{"formula": "ordered Hf₀.₅Zr₀.₅O₂", "sg": "Pc, #7", "case": "carbon atom occupying an oxygen lattice site (CO), O site, 2 Hf + 2 Zr neighbours at a mean 2.19 Å, net moment 1 μB at charge +5 and 0 μB at charge +4", "xc": "HSE06", "remark": "it has rearranged away from the named sites; one charge is never the lowest (negative U); an unsure charge correction; a lower structure may be missing; the host also self-traps holes; such barriers missed their lab check, and real ones can be far lower", "classical barrier for hole capture at charge state +4 (configuration-coordinate diagram) [eV]": 0.01, "nonradiative hole capture barrier in the Marcus approximation, charge state +4 before capture [eV]": 0.01}
{"formula": "monoclinic HfO2", "sg": "P21/c", "case": "Sn on Hf's site next to interstitial H, net spin 1 μB at charge 0 and 0 μB at charge -1, in a metastable form at charge -1", "xc": "DD-r2SCAN", "remark": "one charge is never the lowest (negative U); such barriers missed their lab check, and real ones can be far lower", "classical electron capture barrier at charge 0 from the configuration coordinate diagram [eV]": 0.17, "Marcus barrier for electron capture in charge state 0 [eV]": 0.11}
{"formula": "A-lanthanum oxide", "case": "copper atom occupying a lanthanum lattice site (CuLa), total magnetic moment 1 μB for q = +1 and 0 μB for q = 0", "xc": "r²SCAN", "remark": "it has rearranged away from the named sites; the same atoms are lower as another defect; the host also self-traps holes; from an extrapolated curve; such barriers missed their lab check, and real ones can be far lower", "classical barrier for hole capture at charge state 0 (configuration-coordinate diagram) [eV]": 0.09, "nonradiative hole capture barrier in the Marcus approximation, charge state 0 before capture [eV]": 0.11}
{"formula": "GaN (gallium nitride)", "case": "complex formed by a lithium atom occupying a gallium lattice site and fluorine at an interstitial site (Li(Ga)–Fᵢ), total magnetic moment 1 μB for q = 0 and 0 μB for q = -1", "xc": "HSE06", "remark": "the same atoms are lower as another defect; such barriers missed their lab check, and real ones can be far lower", "classical electron capture barrier at charge 0 from the configuration coordinate diagram [eV]": 0.67, "Marcus barrier for electron capture in charge state 0 [eV]": 0.74, "nonradiative hole capture barrier in the Marcus approximation, charge state -1 before capture [eV]": 0.03}
{"formula": "β-gallium oxide", "sg": "C2/m, #12", "case": "iridium atom occupying a gallium lattice site (IrGa), gallium site having 6 oxygen neighbours, mean distance 2.00 Å, excess of spin-up over spin-down worth 2 μB at charge +2 and 1 μB at charge +1", "xc": "DD-r2SCAN", "remark": "the host also self-traps holes; such barriers missed their lab check, and real ones can be far lower", "classical barrier for hole capture at charge state +1 (configuration-coordinate diagram) [eV]": 0.21, "nonradiative hole capture barrier in the Marcus approximation, charge state +1 before capture [eV]": 0.20}
{"formula": "AlN (aluminum nitride)", "case": "complex formed by a germanium atom occupying an aluminum lattice site and the nitrogen vacancy (GeAl–VN), total magnetic moment 0 μB for q = +2 and 1 μB for q = +1", "xc": "r²SCAN", "remark": "from an extrapolated curve; such barriers missed their lab check, and real ones can be far lower", "classical electron capture barrier at charge +2 from the configuration coordinate diagram [eV]": 0.70}
{"formula": "α-Al2O3", "sg": "R-3c", "case": "Si on Al's site next to interstitial H, net spin 0 μB at charge 0 and 1 μB at charge -1", "xc": "HSE06", "remark": "such barriers missed their lab check, and real ones can be far lower", "classical electron capture barrier at charge 0 from the configuration coordinate diagram [eV]": 0.00, "Marcus barrier for electron capture in charge state 0 [eV]": 0.00}
{"formula": "bixbyite indium oxide", "case": "nitrogen atom occupying an oxygen lattice site (NO), total magnetic moment 1 μB for q = +2 and 0 μB for q = +1", "xc": "DD-r2SCAN", "remark": "one charge is never the lowest (negative U); such barriers missed their lab check, and real ones can be far lower", "classical electron capture barrier at charge +2 from the configuration coordinate diagram [eV]": 0.00, "Marcus barrier for electron capture in charge state +2 [eV]": 0.00}
{"formula": "beta-Si3N4", "sg": "P63/m", "case": "vacancy of Si next to interstitial H, net spin 0 μB at charge -1 and 1 μB at charge -2, in a metastable form at charge -1", "xc": "HISS", "remark": "one charge is never the lowest (negative U); from an extrapolated curve; such barriers missed their lab check, and real ones can be far lower", "classical barrier for hole capture at charge state -2 (configuration-coordinate diagram) [eV]": 0.42}
{"formula": "monoclinic zirconia", "sg": "P2₁/c, #14", "case": "copper atom occupying a zirconium lattice site (CuZr), total magnetic moment 0 μB for q = -1 and 1 μB for q = -2", "xc": "HISS", "remark": "the spin is unsure; the host also self-traps holes; such barriers missed their lab check, and real ones can be far lower", "classical barrier for hole capture at charge state -2 (configuration-coordinate diagram) [eV]": 0.04, "nonradiative hole capture barrier in the Marcus approximation, charge state -2 before capture [eV]": 0.03}
{"formula": "α-quartz silica", "case": "complex formed by a germanium atom occupying a silicon lattice site and the oxygen vacancy (GeSi–VO), total magnetic moment 0 μB for q = +2 and 1 μB for q = +1", "xc": "HISS", "remark": "one charge is never the lowest (negative U); an unsure charge correction; the carrier changes its orbital on the way; one vibration describes it poorly; from an extrapolated curve; such barriers missed their lab check, and real ones can be far lower", "classical electron capture barrier at charge +2 from the configuration coordinate diagram [eV]": 0.46}
{"formula": "Si (silicon)", "case": "complex formed by a substitutional carbon impurity and a substitutional carbon impurity (CSi–CSi), total magnetic moment 1 μB for q = -1 and 0 μB for q = -2", "xc": "r²SCAN", "remark": "the pair isn't bound at some charges; from an extrapolated curve; such barriers missed their lab check, and real ones can be far lower", "classical barrier for hole capture at charge state -2 (configuration-coordinate diagram) [eV]": 1.47}